{"compound": "Ga₃AlAsSb₃", "space_group": "P3m1", "system": "-2% uniaxial strain along [11-20]", "method": "LDA", "density of states N(E) averaged over approximately EF ± 0.2 eV [states/eV per atom]": 0.037, "E_strain [meV atom⁻¹]": 3.081, "σ_uniaxial (tensile > 0) [GPa]": -1.909}
{"compound": "HfNb3CN3", "space_group": "Pm-3m", "method": "HSE06", "density of states N(E) averaged over approximately EF ± 0.2 eV [states/eV per atom]": 0.425, "modulus of rigidity (Hill average) [GPa]": 172.1, "Young's modulus E in the Hill approximation [GPa]": 438.6, "C11 [GPa]": 627.4, "C12 [GPa]": 172.4, "C44 [GPa]": 142.6}
{"compound": "chalcopyrite CuTlTe₂", "system": "-1% biaxial strain in the (001) plane", "method": "r2SCAN", "density of states N(E) averaged over approximately EF ± 0.2 eV [states/eV per atom]": 0.073, "E_strain [meV atom⁻¹]": 1.029, "mean in-plane stress σ∥ (positive = tensile) [GPa]": -0.537}
{"compound": "CoPtNiAl3", "space_group": "P4mm", "method": "rSCAN", "density of states N(E) averaged over approximately EF ± 0.2 eV [states/eV per atom]": 0.445}
{"compound": "CaLaAg₂As₂", "space_group": "P3̄m1", "system": "on the lattice of CaLaPd2As2", "method": "HSE06", "density of states N(E) averaged over approximately EF ± 0.2 eV [states/eV per atom]": 0.270}
{"compound": "In₅PSb₄", "space_group": "R3m", "system": "+3% biaxial strain in the (0001) plane", "method": "BLYP", "density of states N(E) averaged over approximately EF ± 0.2 eV [states/eV per atom]": 0.102, "E_strain [meV atom⁻¹]": 13.59, "mean in-plane stress σ∥ (positive = tensile) [GPa]": 1.826}
{"compound": "TiCo4Cu3", "space_group": "I4/mmm", "system": "on the lattice of TiCo4Al3", "method": "r2SCAN", "remark": "doubtful", "density of states N(E) averaged over approximately EF ± 0.2 eV [states/eV per atom]": 0.828, "electron spin polarization in an energy window around EF [%]": -34.79, "highest spin magnetic moment among all atomic sites [μ_B]": 1.584}
{"compound": "hexagonal MnPtGa", "space_group": "P6₃/mmc", "method": "r2SCAN+rVV10", "density of states N(E) averaged over approximately EF ± 0.2 eV [states/eV per atom]": 0.307, "electron spin polarization in an energy window around EF [%]": -1.52, "highest spin magnetic moment among all atomic sites [μ_B]": 4.092}
{"compound": "LaCuAlSi₂", "space_group": "I4̄m2", "method": "PBEsol", "density of states N(E) averaged over approximately EF ± 0.2 eV [states/eV per atom]": 0.419, "modulus of rigidity (Hill average) [GPa]": 46.35, "Young's modulus E in the Hill approximation [GPa]": 120.7, "C11 [GPa]": 178.5, "C12 [GPa]": 53.44, "C13 [GPa]": 76.03}
{"compound": "Ni₃CuAl₄", "space_group": "P4/mmm", "method": "r2SCAN", "density of states N(E) averaged over approximately EF ± 0.2 eV [states/eV per atom]": 0.305}
{"compound": "MnSeTe", "space_group": "P3m1", "method": "PBEsol+SOC", "density of states N(E) averaged over approximately EF ± 0.2 eV [states/eV per atom]": 0.464, "highest spin magnetic moment among all atomic sites [μ_B]": 3.216, "largest orbital moment magnitude on any atom [μ_B]": 0.055}
{"compound": "TiIrRhPt", "space_group": "Pmmm", "system": "+1.5% uniaxial strain along [100]", "method": "PBEsol", "density of states N(E) averaged over approximately EF ± 0.2 eV [states/eV per atom]": 0.504, "average band velocity magnitude at EF [10⁵ m/s]": 5.191, "E_strain [meV atom⁻¹]": 3.168, "σ_uniaxial (tensile > 0) [GPa]": 4.749}
{"compound": "CaLuRh₂", "space_group": "P4/mmm", "method": "r2SCAN+SOC", "remark": "doubtful", "density of states N(E) averaged over approximately EF ± 0.2 eV [states/eV per atom]": 0.371, "average band velocity magnitude at EF [10⁵ m/s]": 6.737}
{"compound": "ThSi2-type yttrium disilicide", "space_group": "I4₁/amd", "system": "+1.5% biaxial strain in the (110) plane", "method": "optB88-vdW", "density of states N(E) averaged over approximately EF ± 0.2 eV [states/eV per atom]": 0.356, "E_strain [meV atom⁻¹]": 4.552, "mean in-plane stress σ∥ (positive = tensile) [GPa]": 2.441}
{"compound": "Pt2InGa", "space_group": "P4/mmm", "method": "r2SCAN", "density of states N(E) averaged over approximately EF ± 0.2 eV [states/eV per atom]": 0.382, "Drude plasma energy ħω_p averaged over directions [eV]": 7.222, "free-carrier plasma energy in the ab plane [eV]": 7.394, "Drude plasma frequency for light polarized along c [eV]": 6.867, "ρ0λ averaged over transport directions [10⁻¹⁶ Ω m²]": 9.218, "ρλ figure of merit for basal-plane transport [10⁻¹⁶ Ω m²]": 8.560}
{"compound": "Hf₄ZnGeC₂", "space_group": "P6̄m2", "method": "HSE06", "remark": "doubtful: the average over energy may be far from the value at the Fermi level itself, and can even change the other way", "density of states N(E) averaged over approximately EF ± 0.2 eV [states/eV per atom]": 0.299}
{"compound": "CuIn4", "space_group": "Pm-3m", "method": "PBEsol", "remark": "doubtful", "density of states N(E) averaged over approximately EF ± 0.2 eV [states/eV per atom]": 0.380}
{"compound": "TiTaS₃Se", "space_group": "P3m1", "method": "r2SCAN-L", "density of states N(E) averaged over approximately EF ± 0.2 eV [states/eV per atom]": 0.423}
{"compound": "In3BN2P2", "space_group": "P-4m2", "method": "r2SCAN+SOC", "density of states N(E) averaged over approximately EF ± 0.2 eV [states/eV per atom]": 0.094}
{"compound": "Ta₂NbWRu₂", "space_group": "Cmmm", "system": "at 20 GPa", "method": "r2SCAN", "density of states N(E) averaged over approximately EF ± 0.2 eV [states/eV per atom]": 0.577}
{"compound": "W", "space_group": "Pm-3n", "method": "r2SCAN", "remark": "doubtful", "density of states N(E) averaged over approximately EF ± 0.2 eV [states/eV per atom]": 0.285}
{"compound": "LuGa₂Ge₂", "space_group": "I4/mmm", "system": "on the lattice of LaGa2Ge2", "method": "optB88-vdW", "density of states N(E) averaged over approximately EF ± 0.2 eV [states/eV per atom]": 0.412}
{"compound": "MoAl₂", "space_group": "P4/mmm", "method": "r2SCAN", "density of states N(E) averaged over approximately EF ± 0.2 eV [states/eV per atom]": 0.459, "average band velocity magnitude at EF [10⁵ m/s]": 4.422, "Drude plasma energy ħω_p averaged over directions [eV]": 3.958, "free-carrier plasma energy in the ab plane [eV]": 4.076, "Drude plasma frequency for light polarized along c [eV]": 3.711, "ρ0λ averaged over transport directions [10⁻¹⁶ Ω m²]": 15.61}
{"compound": "Y3B2", "space_group": "R-3m", "system": "on the lattice of Y3C2", "method": "r2SCAN+rVV10", "density of states N(E) averaged over approximately EF ± 0.2 eV [states/eV per atom]": 1.074}